DFT results

PBEsol predicts that B diffusion in bulk Mo (remark: the same calculation in r2SCAN missed its lab check) has a relative stability of substitutional B (energy above the lowest-energy B state there) of 0.19 eV and an energy of interstitial B above the most favourable B configuration there of 0.00 eV.